DFT results

We ran HISS on $\mathrm{C_{N}}$–$\mathrm{B_{Si}}$ in β-Si$_{3}$N$_{4}$ [#176] (N site, CN = 3 (Si), d$_{avg}$ = 1.74 Å, M = 1 μB (q = -1), 0 μB (q = -2), metastable at q = -1) (remark: the pair isn't bound at some charges; such barriers missed their lab check, and real ones can be far lower) and found that its classical barrier for electron capture at charge state -1 (configuration-coordinate diagram) is 1.45 eV, its Marcus barrier for electron capture in charge state -1 is 1.27 eV and its hole capture barrier from Marcus theory (initial charge state -2) is 2.49 eV.

We ran DD-r2SCAN on $\mathrm{Va_{O}}$–$\mathrm{Sn_{In}}$ in bixbyite In$_{2}$O$_{3}$ [#206] (In site with O coordination number 6 and average bond distance 2.19 Å, supercell moment 1 μB for charge +2, 0 μB for charge +1) (remark: one charge is never the lowest (negative U); the pair isn't bound at some charges; from an extrapolated curve; such barriers missed their lab check, and real ones can be far lower) and found that its classical barrier for electron capture at charge state +2 (configuration-coordinate diagram) is 0.03 eV and its Marcus barrier for electron capture in charge state +2 is 0.01 eV.

We ran HSE06 on $\mathrm{Va_{O}}$–$\mathrm{Y_{Zr}}$ in ordered Hf$_{0.5}$Zr$_{0.5}$O$_{2}$ [#7] (O site, CN = 1 Hf + 2 Zr, ⟨d⟩ = 2.11 Å, M = 0 μB (q = -1) and 1 μB (q = -2), metastable geometry for q = -1) (remark: one charge is never the lowest (negative U); the pair isn't bound at some charges; such barriers missed their lab check, and real ones can be far lower) and found that its classical barrier for electron capture at charge state -1 (configuration-coordinate diagram) is 0.08 eV.

When $\mathrm{H_{i}}$–$\mathrm{C_{O}}$ in monoclinic Ga$_{2}$O$_{3}$ (O site, CN = 3 (Ga), d$_{avg}$ = 1.91 Å, M = 1 μB (q = +2), 0 μB (q = +1), metastable at q = +1) is calculated with HISS (remark: it has rearranged away from the named sites; one charge is never the lowest (negative U); the host also self-traps holes; such barriers missed their lab check, and real ones can be far lower), the classical hole-capture energy barrier from the crossing of the configuration-coordinate curves, initial charge +1 is 0.36 eV and the hole capture barrier from Marcus theory (initial charge state +1) is 0.06 eV.

We ran r²SCAN on $\mathrm{Rh_{Ga}}$ in ZB GaAs (spin-polarized, total moment 0 μB at charge state +2 and 1 μB at charge state +1) (remark: one charge would lose its carrier to a band; from an extrapolated curve; such barriers missed their lab check, and real ones can be far lower) and found that its classical barrier for electron capture at charge state +2 (configuration-coordinate diagram) is 1.45 eV.

We ran HSE06 on $\mathrm{Va_{O}}$–$\mathrm{N_{O}}$ in monoclinic HfO$_{2}$ [#14] (4-fold Hf-coordinated O site (mean distance 2.20 Å) and 3-fold Hf-coordinated O site (mean distance 2.08 Å), total magnetic moment 1 μB for q = +2 and 0 μB for q = +1, metastable configuration for q = +2) (remark: one charge is never the lowest (negative U); the host also self-traps holes; such barriers missed their lab check, and real ones can be far lower) and found that its classical hole-capture energy barrier from the crossing of the configuration-coordinate curves, initial charge +1 is 0.02 eV and its hole capture barrier from Marcus theory (initial charge state +1) is 0.03 eV.

We ran HSE06 on $\mathrm{Au_{Sn}}$ in rutile SnO$_{2}$ [#136] (spin-polarized, total moment 0 μB at charge state +1 and 1 μB at charge state 0) (remark: the carrier changes its orbital on the way; from an extrapolated curve; such barriers missed their lab check, and real ones can be far lower) and found that its classical barrier for electron capture at charge state +1 (configuration-coordinate diagram) is 0.01 eV.

We ran HISS on $\mathrm{Ir_{Zr}}$ in baddeleyite (ZrO$_{2}$) (spin-polarized, total moment 0 μB at charge state -1 and 1 μB at charge state -2) (remark: a lower electronic state was found; one charge is never the lowest (negative U); the carrier changes its orbital on the way; one vibration describes it poorly; from an extrapolated curve; such barriers missed their lab check, and real ones can be far lower) and found that its classical barrier for electron capture at charge state -1 (configuration-coordinate diagram) is 0.47 eV and its Marcus barrier for electron capture in charge state -1 is 0.26 eV.

We ran DD-r2SCAN on $\mathrm{Va_{Ga}}$–$\mathrm{Zn_{Ga}}$ in wurtzite GaN (spin-polarized, total moment 2 μB at charge state 0 and 3 μB at charge state -1, not the lowest-energy structure but a metastable one at charge state 0) (remark: the same atoms are lower as another defect; may be a broken-symmetry spin state; the spin is unsure; the carrier's state changes on the way, so the curve is extrapolated; the carrier changes its orbital on the way; from an extrapolated curve; such barriers missed their lab check, and real ones can be far lower) and found that its classical barrier for electron capture at charge state 0 (configuration-coordinate diagram) is 1.93 eV.

We ran r²SCAN on $\mathrm{F_{O}}$–$\mathrm{C_{O}}$ in α-quartz SiO$_{2}$ (spin-polarized, total moment 0 μB at charge state +1 and 1 μB at charge state 0) (remark: such barriers missed their lab check, and real ones can be far lower) and found that its classical hole-capture energy barrier from the crossing of the configuration-coordinate curves, initial charge 0 is 0.02 eV and its hole capture barrier from Marcus theory (initial charge state 0) is 0.03 eV.

When $\mathrm{P_{Ge}}$–$\mathrm{As_{Ge}}$ in Ge-I (spin-polarized, total moment 1 μB at charge state +1 and 0 μB at charge state 0, not the lowest-energy structure but a metastable one at charge state 0) is calculated with HISS (remark: the pair isn't bound at some charges; from an extrapolated curve; such barriers missed their lab check, and real ones can be far lower), the classical barrier for electron capture at charge state +1 (configuration-coordinate diagram) is 0.15 eV.

We ran r²SCAN on $\mathrm{O_{i}}$–$\mathrm{Ga_{Zn}}$ in Ga1 In1 O4 Zn1 [#10] (cation-ordered structure, total magnetic moment 1 μB for q = 0 and 0 μB for q = -1) (remark: one charge is never the lowest (negative U); such barriers missed their lab check, and real ones can be far lower) and found that its classical barrier for electron capture at charge state 0 (configuration-coordinate diagram) is 0.03 eV, its Marcus barrier for electron capture in charge state 0 is 0.01 eV and its hole capture barrier from Marcus theory (initial charge state -1) is 0.01 eV.

We ran HSE06 on $\mathrm{Sb_{B}}$ in cubic BAs [#216] (spin-polarized, total moment 1 μB at charge state +1 and 0 μB at charge state 0) (remark: from an extrapolated curve; such barriers missed their lab check, and real ones can be far lower) and found that its classical hole-capture energy barrier from the crossing of the configuration-coordinate curves, initial charge 0 is 2.25 eV.

When $\mathrm{Rh_{Ti}}$ in rutile TiO$_{2}$ (net spin moment of 2 μB for the +1 charge state and 1 μB for the 0, metastable (not ground-state) structure at +1 and 0) is calculated with HISS (remark: depends on the cell's size; the host also self-traps holes; such barriers missed their lab check, and real ones can be far lower), the classical hole-capture energy barrier from the crossing of the configuration-coordinate curves, initial charge 0 is 0.01 eV and the hole capture barrier from Marcus theory (initial charge state 0) is 0.01 eV.

When $\mathrm{Co_{Hf}}$ in hafnon (HfSiO$_{4}$) (spin-polarized, total moment 4 μB at charge state -1 and 3 μB at charge state -2) is calculated with HISS (remark: a real capture probably passes through an excited state; from an extrapolated curve; such barriers missed their lab check, and real ones can be far lower), the classical hole-capture energy barrier from the crossing of the configuration-coordinate curves, initial charge -2 is 0.69 eV.

When $\mathrm{Nb_{Mg}}$ in B1 MgO (spin-polarized, total moment 2 μB at charge state +1 and 3 μB at charge state 0) is calculated with r²SCAN (remark: the carrier changes its orbital on the way; from an extrapolated curve; such barriers missed their lab check, and real ones can be far lower), the classical hole-capture energy barrier from the crossing of the configuration-coordinate curves, initial charge 0 is 1.46 eV.